First-principles data

According to LC-ωPBE-D3(BJ)/SMD//B3LYP-D4 with no outer waters, the formation of [Fe(CN)(H2O)5]⁺ from [Fe(H2O)6]²⁺ and CN⁻ with release of H2O in aqueous solution (ligand, in any protonation state: cyanide) (remark: the same calculation in ωB97M-V/SMD missed its lab check; the method's mean absolute error on like measurements is 8.8 log units) has a log10 of the association constant at 25 °C of 10.9.